First-principles data

When Si-site Hf paired with a F interstitial in α-quartz silica (net spin moment: 0 μB for charge +1, 1 μB for charge 0, metastable defect configuration for charge +1) is calculated with r2SCAN + one-dimensional multiphonon theory with HSE06 coupling (remark: the same atoms are lower as another defect; one vibration describes it poorly; one charge would lose its carrier to a band; from an extrapolated curve; other routes probably dominate; such values missed their lab check badly, and real capture can be far faster), the σ_n(T = 300 K) for direct multiphonon capture of an electron at a defect of charge +1 is 3.4e-24 cm².
When a surface Hf atom (bonded to 5 O and N, and to S of the adsorbate; 1.3 Å below the adsorbate-free surface's top heavy atom) beside intact adsorbed H2S on aminated monoclinic HfO2(001), with 3.8 bridging NH2 and 3.8 bridging OH per nm² (coverage 0.95 per nm²) is calculated with HSE06 ΔSCF on r2SCAN+rVV10 geometries (remark: its lab check passed, but had no case like this; the surface is metastable, as it has a lower form; less sure for a transition metal in a compound), the binding energy offset of the hafnium 4f7/2 photoemission peak from the substrate's own peak is -0.19 eV.